Calculated properties

BLYP predicts that Ir2BiSbSe2 (No. 4) (remark: doubtful: it includes the strain energy of another functional's geometry) has an energy of mixing from IrBiSe and IrSbSe in the P213 structure of 5.265 meV/atom.